First-principles data

Compound, Symmetry, System, experimental value, Functional, Remark, Theoretical E_gap [eV]
MnCoAl, P4/nmm, -, -, HSE06 hybrid DFT, doubtful: the cell isn't fully relaxed, 0.00
BaBrHO, "Pnma, no. 62", "(010)-oriented surface, 10.8 Å thick", -, DFT (PBEsol), -, 4.27
Co₂Ni₂Pt, -, "(110) film, approximately 7 Å thick, indexed in the unit cell of the ordered structure", -, DFT (PBEsol), -, 0.00
Pb₄Se₂SnTe₃, "Imm2, no. 44", "(010)-oriented surface, 9.5 Å thick", -, HSE06 hybrid DFT, -, 1.09
K2TeI4, I4/mmm, -, -, AM05, -, 1.45
Cd₂Mg₃S₄Se₂Zn, "P1, no. 1", -, -, HSE06 hybrid DFT, -, 3.17
Ag₃AsS₄, "Pmn2₁, no. 31", -, -, DFT (PBEsol), -, 0.24
FePd2SeS, Ima2, -, -, r2SCAN-L, -, 0.00
ordered Ba₀.₅Sr₀.₅O₂, "Pmmm, no. 47", -, -, r2SCAN meta-GGA, -, 2.11
Au9Sn, C2/m, -, -, DFT (PBEsol), -, 0.00
O₂Sn, "Fd3̄m, no. 227", -, "O2Sn (phase not stated): band gap 3.6 eV (bulk, approximate)", DFT (PBEsol), -, 1.94
ordered FrBr₀.₈I₀.₂, "Immm, no. 71", "(100)-oriented surface, 5.2 Å thick", -, HSEsol, -, 4.41